Computed values

We ran PBEsol + Boltzmann transport with a constant mean free path on Ni3Ti-type TiPd₃ (relaxed using the r2SCAN functional) (remark: not checked against measurements) and found that its orbital contribution to the transverse MR ratio (3-axis avg., B·λ = 100 T·nm) is 0.86 %, its orbital contribution to the transverse MR ratio (3-axis avg., B·λ = 1000 T·nm) is 42 %, its three-axis-averaged longitudinal orbital magnetoresistance at Bλ = 100 T·nm is 0.18 % and its three-axis-averaged longitudinal orbital magnetoresistance at Bλ = 1000 T·nm is 6.4 %. We ran HSE06 on r²SCAN+rVV10 geometries on a 3-layer stack of BN in Ab Ba Ab stacking (sites lettered from the bottom, anions in capitals) (remark: not checked against measurements) and found that its proportion of the conduction-band-edge state localised in layer 2 from the bottom is 53 % and its proportion of the conduction-band-edge state localised in layer 3 from the bottom is 23 %.